A complex of Zn on the Al site and Hf on the Al site (ZnAl–HfAl) in 2H-AlN (charge +1, spin 1/2, about Cs symmetry, nucleus: N with 3 Al at 1.85 to 1.88 Å and 1 Zn at 1.96 Å, 3.31 Å from the atom with the most spin, mean of 2 alike) was studied in r2SCAN on HSE06 geometries (remark: in a test radical the isotropic part was over 25% off the all-electron value), where its isotropic ¹⁴N hyperfine coupling a equals 3.80 MHz and its axial ¹⁴N hyperfine coupling b (A∥ = a + 2b) equals 3.48 MHz.